Calculated properties

crystal  symmetry  functional  distance to the next valence band [eV]
CHKN4O  #14  r2SCAN+rVV10  0.00